{"compound": "monoclinic FePt₄Ni₂Pd", "space_group": "Pm, monoclinic", "method": "r²SCAN", "formation energy [eV per atom]": -0.16}
{"compound": "tetragonal Ru₂CuAl", "space_group": "P4/mmm, tetragonal", "method": "mBEEF", "density of states within about 0.2 eV of the Fermi level [states/eV per atom]": 0.729, "mean Fermi velocity [10⁵ m/s]": 4.023}
{"compound": "SeO2", "space_group": "Pmc21", "system": "+2% biaxial strain in the (010) plane", "method": "HSE06+D3", "onset of strong absorption (10 per μm) [eV]": 5.585, "reflectance at 589 nm [%]": 9.640, "refractive index at 589 nm": 1.901, "extinction coefficient at 589 nm": 0.000, "refractive index at 193 nm": 2.380, "extinction coefficient at 193 nm": 0.870, "measured": "unstrained SeO2 (P42/mbc): refractive index 1.76 (at 589 nm)"}
{"compound": "tetragonal CoPt₂Zn", "space_group": "P4mm, tetragonal", "method": "HSE", "magnetic moment [μB per atom]": 0.57}